Computed values

With HSE06, we obtain for Cu₂ZnGeTe₃S (space group #8) an enthalpy of mixing ΔH_mix from the I4̄2m end members Cu₂ZnGeTe₄ and Cu₂ZnGeS₄ of 27.03 meV/atom.